Calculated properties

attack of H3PO4(aq) that breaks the Si–N bond of SiF3-NHSiH3 (a cluster representing silicon nitride), 1 extra explicit H2O, etchant concentration 1 mol/L, stepwise via adduct / r2SCAN-D4/SMD//B3LYP-D4 (remark: this method missed its lab check) / Gibbs energy of the third intermediate relative to the separated reactants (adduct, 25 °C): -29.3 kJ/mol / Gibbs energy of the fourth transition state relative to the separated reactants (Si-N breaks and 2 H transfers, 25 °C): 18.3 kJ/mol / Gibbs energy of the product complex relative to the separated reactants (25 °C): -54.6 kJ/mol
attack of HF(aq) that breaks the Si–N bond of SiF3-NHSi(NH2)3 (a cluster representing silicon nitride), extra explicit waters: 3, etchant: 1 M, mechanism: associative / PBE0-D3(BJ)/SMD//B3LYP-D4 (remark: this method missed its lab check) / Gibbs energy of the third intermediate relative to the separated reactants (adduct, 25 °C): -59.6 kJ/mol / Gibbs energy of the fourth transition state relative to the separated reactants (Si-N breaks, 25 °C): -51.3 kJ/mol / Gibbs energy of the product complex relative to the separated reactants (25 °C): -65.6 kJ/mol
H2O2-induced oxidation in water of the Al–P linkage in an AlCl2(H2O)–PH2 cluster representing AlP, 1 M etchant, +3 explicit H2O, multi-step oxidation / ωB97M-V/C-PCM//B3LYP-D4 (remark: this method missed its lab check; includes the metal's uptake of water; the metal may hold too few waters) / Gibbs energy of the third intermediate relative to the separated reactants (with the bond whole and a new group other than water on the metal, 25 °C): -70.9 kJ/mol / Gibbs energy of the product complex relative to the separated reactants (25 °C): -466.6 kJ/mol
attack by two HF(aq) on the SiN_x model cluster Si(NH2)2(OH)-N(SiH3)2 with rupture of the Si–N bond, reactants plus 3 explicit H2O, preformed etchant complex conc. 1 M, associative mechanism / ωB97M-V/C-PCM//B3LYP-D4 (remark: this method missed its lab check) / Gibbs energy of the third intermediate relative to the separated reactants (adduct, 25 °C): -98.7 kJ/mol / Gibbs energy of the fourth transition state relative to the separated reactants (2 H transfers, 25 °C): -32.7 kJ/mol / Gibbs energy of the fourth intermediate relative to the separated reactants (adduct, 25 °C): -33.8 kJ/mol / Gibbs energy of the fifth transition state relative to the separated reactants (H transfer, 25 °C): -25.5 kJ/mol / Gibbs energy of the fifth intermediate relative to the separated reactants (adduct, 25 °C): -38.0 kJ/mol / Gibbs energy of the sixth transition state relative to the separated reactants (Si-N breaks, 25 °C): -35.3 kJ/mol